With r2SCAN-D4//PBE0-D3(BJ), we obtain for the gas-phase reaction RhF2 → RhF + F (remark: not checked against measurements; spin-orbit coupling is treated only roughly; the program warned about an electronic state) a bond-breaking enthalpy at 298 K of 451.4 kJ/mol.
With ωB97M-V without VV10//ωB97X-D3(BJ), we obtain for gaseous Si(nPr)F3 (name: trifluoro(propyl)silane) (remark: not checked against measurements) a mean static electronic polarisability of 8.98 Å³.
With r2SCAN, we obtain for the asymmetric 42° grain boundary (1 0 0)/(3 2 0) in δ-Ni2Si (remark: not checked against measurements; may depend on the cell's size) a grain-boundary energy γGB of 1.03 J/m2.
With r2SCAN+rVV10, we obtain for wurtzite-type Al0.67Sc0.33N with gallium substituted on 16.7% of the cation sites ((0001) film, in-plane biaxial strain +1%, a single quasi-random Al24Sc16Ga8N48 configuration) (remark: not checked against measurements) a clamped static relative permittivity perpendicular to the c axis of 9.89 and an ε∥(0) for E ∥ c at fixed strain of 13.94.
With ωB97M-V//ωB97X-D3(BJ), we obtain for gaseous Cr(CO)6 (name: hexacarbonylchromium) a ΔE for cation relaxation from the neutral equilibrium structure of -0.46 eV.
Calculations on the reaction SiF3(NHSiH3) + NH3 → SiH3(NH2) + SiF3(NH2) in aqueous solution (purely implicit solvation in pure water, undissociated molecules at 1 M) with DLPNO-CCSD(T)/CBS//B3LYP-D4 plus ωB97M-V/SMD solvation (remark: checked against only a few measurements) yield a ΔrG(25 °C) of 2.5 kJ/mol.
Calculations on SiH2I_ad → SiH2_ad + I_ad on TiSi2(021) (C49 phase, Si termination, axes b > c > a) with r2SCAN+rVV10//rev-vdW-DF2 (remark: not checked against measurements) yield a surface reaction energy ΔE, each adsorbate in its own cell of -0.63 eV.
With optB88-vdW//rev-vdW-DF2, we obtain for CCHCHC(CC)CC(a) → CCHCHCCC(a) + C2(a) on the ruthenium (10-11) surface (remark: the same calculation in rev-vdW-DF2 missed its lab check; the barrier may be far too high, as the path may not begin at the reactant's lowest pose) a forward activation barrier from the adsorbed reactant of 1.06 eV.
Calculations on the gas-phase reaction Zn(OiPr)2 + HF → ZnF(OiPr) + iPrOH with transition-state theory on ωB97M-V//PBE0-D3(BJ) (remark: not checked against measurements; the saddle lies below the separated products; the reactants first form a complex; the barrier from the reactants' complex may be much higher) yield a common logarithm of the pseudo-unimolecular rate constant in s⁻¹ at 400 °C with the co-reactant at 100 Pa of 6.3.
With RPBE//r2SCAN+rVV10, we obtain for the etch step *PtF4 + *F → PtF5(g) (the Pt is an adatom, and takes F from the terrace) on Pt(111) with a terrace F coverage of 3.7 nm⁻² (surface area of 1.07 nm² per cell) (remark: not checked against measurements; its electronic state is in doubt) a reaction energy to the adsorbed product in its most stable configuration found of 0.48 eV.
With r2SCAN, we obtain for layered hexagonal (held flat) GaN with Mg on 12.5% of the cation sites and Zr on 12.5% of the cation sites (stress-free, one quasi-random Ga36Mg6Zr6N48 cell) (remark: the same calculation in HSE06 missed its lab check) a computed E_gap (counting any defect levels) of 1.73 eV.
With transition-state theory on r2SCAN+rVV10, we obtain for the reaction O-H* + MoCp2H2 → O-MoH2(C5H5)* + CpH (MoCp2H2 = bis(cyclopentadienyl)dihydridomolybdenum) on a-Al2O3 with a surface OH coverage of 7.2 per nm² (1.11 nm² surface unit cell, gas-phase pressure of 10 Pa) (remark: this method missed its lab check on sticking probabilities; one patch of a glass that a learned potential made; the slab has a lower form) an Arrhenius activation energy of the reaction from the adsorbed state at 250 °C of 1.61 eV, a log10(ν / s⁻¹) of the reaction out of the adsorbed state at 250 °C of 12.6, a log k (base 10, k in s⁻¹) for the surface reaction from the adsorbed state at 250 °C of -2.9, a log kb (base 10, backward reaction, s⁻¹) at 250 °C of 7.7 and a log10 of the reaction probability per surface collision at 250 °C of -10.5.
Calculations on cobalt-doped tetragonal ZrO2 (space group P42/nmc) with Co on 3.12% of its cation sites and compensating vacancies on 1.56% of its O sites (stress-free, Zr31CoO63 SQS supercell, one configuration) with HSE06 on r2SCAN+rVV10 geometries (remark: not checked against measurements) yield a HOMO offset relative to the polar orthorhombic Pca2_1 phase, with levels aligned at the anions of 0.08 eV and a ΔEC relative to the polar Pca21 phase (aligned at the anions) of 0.37 eV.
With transition-state theory on r2SCAN+rVV10, we obtain for the reaction Cl* + H* → HCl(g) (recombinative desorption; both atoms leave one Si atom) with both atoms from the first of two neighbouring top atoms that aren't dimerised (SiH-Cl and SiH-H) on otherwise H-covered Si(001)-2×1 (2.36 nm² cell) (remark: this method missed its lab check on barriers) a lg(k/s⁻¹) at 400 °C of -5.7, a lg(k/s⁻¹) at 600 °C of -1.2, a lg(k/s⁻¹) at 800 °C of 1.6 and a lg(k/s⁻¹) at 1000 °C of 3.6.
With RPBE on rescaled rev-vdW-DF2 geometries, we obtain for a single Ta-for-Ir substitution in the uppermost atomic plane of Ir(111) (remark: the same calculation in rev-vdW-DF2 missed its lab check on pure metals) a substitution energy of Ta for Ir relative to bulk Ta and bulk Ir of -1.88 eV and a segregation energy E_seg with respect to the same type of site at a depth of 4.4 Å (negative if this site is favoured) of 0.32 eV.
With r2SCAN, we obtain for Cu in Fm-3m, #225 (tensile loading in the [210] direction, uniaxial stress state) a bond length d of the most stretched Cu–Cu pair at a tensile strain of 0% of 2.527 Å, a bond length d of the most stretched Cu–Cu pair at a tensile strain of 1% of 2.545 Å, a bond length d of the most stretched Cu–Cu pair at a tensile strain of 2.5% of 2.575 Å, a bond length d of the most stretched Cu–Cu pair at a tensile strain of 5% of 2.634 Å, a bond length d of the most stretched Cu–Cu pair at a tensile strain of 6.2% of 2.667 Å and a bond length d of the most stretched Cu–Cu pair at a tensile strain of 7.5% of 2.703 Å.
With scalar-relativistic LDA, we obtain for a free pair of neutral hydrogen and neon atoms (lowest electronic state found, classical scattering, repulsive part of the potential, vs. center-of-mass energy) (remark: not checked against measurements) a cross section for momentum transfer at an energy of 100 eV of 0.406 Å², a cross section for momentum transfer at an energy of 300 eV of 0.170 Å² and a cross section for momentum transfer at an energy of 1000 eV of 0.0476 Å².
Calculations on wurtzite AlN with Mg on 25% of the cation sites and Ti on 25% of the cation sites (stress-free, one quasi-random Al24Mg12Ti12N48 cell) with LDA yield a clamped static relative permittivity perpendicular to the c axis of 10.30 and an ε∥(0) for E ∥ c at fixed strain of 13.25.
Calculations on P_{i} in zinc blende BAs (charge state -1, free-carrier scattering neglected, defect concentration 1 × 10²⁰ cm⁻³, T = 300 K, RTA) with PBEsol (partly with r2SCAN force constants) + T-matrix and Boltzmann transport (remark: the same calculation in r2SCAN missed its lab check on dopants that give free carriers; from a small supercell, whose images affect the defect strongly) yield a frequency below which phonons carry 50% of the heat of 1.8 THz and a MFP below which phonons contribute 50% of the lattice thermal conductivity of 760 nm.
Calculations on adsorbed Al(C2H5)2Cl on Al/Sc-terminated Al3Sc(111) with detailed balance with unit sticking on rev-vdW-DF2 (remark: this method missed its lab check on binding energies) yield a desorption rate constant at 200 °C, log10(k/s⁻¹) of 0.1, a desorption rate constant at 300 °C, log10(k/s⁻¹) of 3.2 and a desorption rate constant at 400 °C, log10(k/s⁻¹) of 5.3.
Calculations on a free-standing (101) film of 6 cation layers cut from tetragonal (P42/nmc) ZrO2 (indexed on a 3.6 × 3.6 × 5.2 Å cell, bare, doped with 1 Ti for Zr per 45 Å² cell, dopants in the second cation layer) with PBEsol on r2SCAN+rVV10 geometries (remark: not checked against measurements) yield an energy to dissolve rutile TiO2 in the host and precipitate monoclinic ZrO2 of 0.111 eV per Ti and a vacuum-level step change ΔΔE_vac (doped minus undoped, dopant side minus opposite side) of -0.01 eV.
With LDA + Kubo-Greenwood on PBEsol geometries, we obtain for amorphous Ti54Si36N10 (melt-quenched, atoms at rest) (remark: the same calculation in r2SCAN missed its lab check on glasses; a learned potential made the glass) a residual resistivity ρ0 of 206 μΩ-cm.
Calculations on an O atom (neighbours Ga at 1.82 Å (which has 3 O), Zn at 1.89 Å (4 O), Zn at 1.91 Å (4 O); 2.72 Å from the defect) at an O vacancy (charge +1; the missing O was bonded to 1 Ga and 3 Zn; nearest metals Ga at 1.8 Å, Zn at 1.9 Å, Zn at 2.3 Å, Zn at 2.7 Å and Zn at 3.0 Å) in a-InGaZnO (In:Ga:Zn = 1:3:6) with LAK on r2SCAN geometries (remark: not checked against measurements; a learned potential made the glass; this form is never the stable one in HSE06) yield a one-third of the trace of the ¹⁷O hyperfine tensor of -47.1 MHz, a smallest-magnitude principal value of the ¹⁷O hyperfine tensor of -34.0 MHz, a ¹⁷O hyperfine coupling Ayy (intermediate-magnitude principal value) of -34.4 MHz and a largest-magnitude ¹⁷O A-tensor principal component of -72.9 MHz.
With binary-encounter-Bethe (BEB) theory on Hartree-Fock orbitals with an ωB97M-V threshold, we obtain for gaseous Rh(CO)(PH3) (name: carbonyl(phosphine)rhodium) (remark: not checked against measurements; Hartree-Fock's electronic state may differ from DFT's) a peak electron-impact TICS of 13.1 Å² and an electron impact energy at maximum σ_ion of 76 eV.